1. amorphous In-Zn oxide (In:Zn = 1:1), O atom (of a hydroxyl; neighbours Zn at 2.04 Å (which has 4 O), In at 2.21 Å (6 O), In at 2.25 Å (6 O); H at 1.008 Å; 1.01 Å from the defect) at interstitial H (charge +1; as a hydroxyl; nearest metals In at 2.3 Å, Zn at 2.5 Å, In at 2.6 Å, In at 2.6 Å and In at 2.9 Å): HSE06 on r2SCAN geometries (remark: such values missed their lab check; a learned potential made the glass; the sign means little, as η is near 1) C_Q(¹⁷O) 3.91 MHz, quadrupole asymmetry parameter η 0.64
2. amorphous Si28B24N54C8H10 cell representing SiBCN with 8 at.% H, reaction Si-N + HF → Si-F + H-N of one molecule with one Si-N bond, lowest of all such bonds tested: rev-vdW-DF2 on r2SCAN+rVV10 geometries (remark: barely checked against measurements; the glass is a bond-switching model; this glass's gap and easiest reactions may be those of defects; probably about 0.2 eV too low, to judge by coupled cluster on molecules; the molecule may have easier ways to react; the attacked bond doesn't fully break) relative TS energy ΔETS (w.r.t. the gas-phase reactant and guest-free glass) -0.68 eV
3. isolated Al adatom on tetragonal D0_22 Al3Hf(101) with Al termination, lowest-energy termination, no surface reconstruction: DFT-r2SCAN (remark: this method missed its lab check on pure metals' adatoms) Em∥, migration barrier in the [010] direction 0.39 eV, E_f + Em, diffusion ∥ [010], stoichiometric, 300 °C 1.23 eV, migration energy perpendicular to [010] 0.51 eV, activation energy for diffusion perpendicular to [010] (formation + migration), stoichiometric crystal at 300 °C 1.35 eV
4. the reaction SiFN(CH3)2* → N(CH3)2* + SiF* on Si-terminated tetragonal WSi2(112): r2SCAN+rVV10//rev-vdW-DF2 (remark: the same calculation in rev-vdW-DF2 missed its lab check; the surface itself rearranges) ETS − EIS, with the adsorbed reactant as initial state 0.13 eV
5. gas-phase dissociation BMe(OtBu)⁺ → B(OtBu) + CH3⁺: ωB97M-V//ωB97X-D3(BJ) (remark: not checked against measurements) energy change on dissociation at 0 K 6.85 eV
6. GaN:S (P6_3mc, N_S = 9.2×10²⁰ cm⁻³, substitutional on 2.08% of the N sublattice), periodic dopants in charge state q = 0, undoped lattice parameters from r2SCAN, w/o SOC: TASK on r2SCAN geometries (remark: not checked against measurements) Fermi energy measured from the bottom of the conduction band in the dopant-free host with as many added electrons and a uniform neutralizing background 1.161 eV
7. amorphous InGaZnO4 of low density (5.53 g/cm³), Ga atom (bonded to 4 O; to 5 O without the defect; 2.44 Å from the defect) at interstitial H (charge -1; as a hydroxyl; nearest metals Ga at 2.3 Å, Ga at 2.4 Å, Ga at 3.0 Å, Ga at 3.0 Å and Ga at 3.1 Å): DFT-r2SCAN (remark: such values missed their lab check; a learned potential made the glass; metals trap two of the electrons, and in HSE06 such forms are almost never as stable as charge +1; includes a lasting rearrangement of the glass; the sign means little, as η is near 1) ⁷¹Ga quadrupole coupling C_Q (eQV_zz/h) 24.7 MHz, quadrupole asymmetry parameter η 0.90
8. HfCl4 adsorbed on TiN(111), with a full layer of F in the places of the next N, coverage 1.08 per nm², reacted: split into HfFCl3 (with F from the surface, unbound) and Cl (on Ti), 1 Hf-Cl bond opened: vdW-DF2 (remark: not checked against measurements; an idealized termination; other products may be lower) reactive adsorption energy from the gas (negative if exothermic) -0.55 eV